amorphous Ge40Ga14S46
functional: r²SCAN+D3
remark: a learned potential made the glass
form. energy: -0.282 eV per atom

non-crystalline SiO<sub>1.45</sub>N<sub>0.36</sub>
functional: r²SCAN
remark: a learned potential made the glass
form. energy: -2.458 eV per atom

amorphous Ge19Ga13Se68
functional: r²SCAN+D3
remark: a learned potential made the glass
form. energy: -0.282 eV per atom

non-crystalline Se<sub>85</sub>Ge<sub>9</sub>Si<sub>6</sub>
functional: r²SCAN+D3
remark: a learned potential made the glass
form. energy: -0.0809 eV per atom

non-crystalline SiO<sub>2</sub>-La<sub>2</sub>O<sub>3</sub>-Al<sub>2</sub>O<sub>3</sub>-Ta<sub>2</sub>O<sub>5</sub> (26.3 mol% La<sub>2</sub>O<sub>3</sub>, 14.6 mol% Al<sub>2</sub>O<sub>3</sub> and 5.1 mol% Ta<sub>2</sub>O<sub>5</sub>, balance SiO<sub>2</sub>)
functional: r²SCAN
remark: a learned potential made the glass
form. energy: -3.291 eV per atom

amorphous Si45Y36Al19 oxide
functional: r²SCAN
remark: a learned potential made the glass
form. energy: -3.274 eV per atom

amorphous Si41.5Al40.5Mg18 oxide
functional: r²SCAN
remark: a learned potential made the glass
form. energy: -2.99 eV per atom

amorphous Ge25As24S51
functional: r²SCAN+D3
remark: a learned potential made the glass
form. energy: -0.151 eV per atom

amorphous Ge25Ga15S60
functional: r²SCAN+D3
remark: a learned potential made the glass
form. energy: -0.419 eV per atom

amorphous Sr50Si26Al24 oxide
functional: r²SCAN
remark: a learned potential made the glass
form. energy: -3.181 eV per atom

non-crystalline SiO<sub>2</sub>-SrO (26 mol% SrO, balance SiO<sub>2</sub>)
functional: r²SCAN
remark: a learned potential made the glass
form. energy: -3.018 eV per atom

non-crystalline Si<sub>0.9</sub>Ti<sub>0.1</sub>O<sub>1.13</sub>N<sub>0.58</sub>
functional: r²SCAN
remark: a learned potential made the glass
form. energy: -2.17 eV per atom

non-crystalline Te<sub>35.3</sub>Ge<sub>30</sub>As<sub>27</sub>Se<sub>7.7</sub>
functional: r²SCAN+D3
remark: a learned potential made the glass
form. energy: 0.0536 eV per atom

non-crystalline S<sub>47</sub>Ge<sub>33</sub>Ga<sub>15</sub>As<sub>5</sub>
functional: r²SCAN+D3
remark: a learned potential made the glass
form. energy: -0.311 eV per atom

non-crystalline MgO-Al<sub>2</sub>O<sub>3</sub>-Ta<sub>2</sub>O<sub>5</sub> (23.6 mol% Al<sub>2</sub>O<sub>3</sub> and 11.5 mol% Ta<sub>2</sub>O<sub>5</sub>, balance MgO)
functional: r²SCAN
remark: a learned potential made the glass
form. energy: -2.975 eV per atom

non-crystalline Si<sub>0.545</sub>Al<sub>0.405</sub>Y<sub>0.05</sub>O<sub>1.29</sub>N<sub>0.32</sub>
functional: r²SCAN
remark: a learned potential made the glass
form. energy: -2.599 eV per atom

non-crystalline Se<sub>43.7</sub>Te<sub>40.3</sub>Ge<sub>16</sub>
functional: r²SCAN+D3
remark: a learned potential made the glass
form. energy: -0.0251 eV per atom